When KFeAlH<sub>6</sub> [P312, No. 149] is calculated with r2SCAN shifted to the HSE06 gap, the onset of direct absorption at 1 per μm is 3.76 eV, the calculated onset above band gap is 0.21 eV, the onset of direct absorption at 10 per μm is 4.13 eV, the direct absorption at 589 nm is 0.00 per μm and the efficiency of an ideal solar cell 0.5 μm thick by direct absorption is 0.5 %.